{"formula": "monoclinic FeTa3", "sg": "P21/m", "xc": "r²SCAN", "5d orbital population per Ta atom (occupied states)": 4.0, "occupied Ta 5d band centre relative to EF [eV]": -2.34, "3d orbital population per Fe atom (occupied states)": 6.9, "occupied Fe 3d band centre relative to EF [eV]": -2.30}
{"formula": "Sr2Pd3ZnSb4", "sg": "P-4m2", "xc": "r²SCAN", "5p orbital population per Sb atom (occupied states)": 3.9, "occupied Sb 5p band centre relative to EF [eV]": -3.31}
{"formula": "monoclinic silver antimony diselenide", "sg": "C2/c", "xc": "r²SCAN", "4d orbital population per Ag atom (occupied states)": 9.9, "silver 4d band centre (filled states only, valence band top at zero) [eV]": -3.71, "5s orbital population per Sb atom (occupied states)": 1.8, "antimony 5s band centre (filled states only, valence band top at zero) [eV]": -9.11, "5p orbital population per Sb atom (occupied states)": 2.6, "4p orbital population per Se atom (occupied states)": 4.6}
{"formula": "monoclinic UCa2Na3O6", "sg": "C2/m", "xc": "r2SCAN+U", "6d orbital population per U atom (occupied states)": 1.7, "uranium 6d band centre (filled states only, valence band top at zero) [eV]": -3.82, "5f orbital population per U atom (occupied states)": 2.6, "uranium 5f band centre (filled states only, valence band top at zero) [eV]": -1.54, "2p orbital population per O atom (occupied states)": 5.0, "oxygen 2p band centre (filled states only, valence band top at zero) [eV]": -2.75}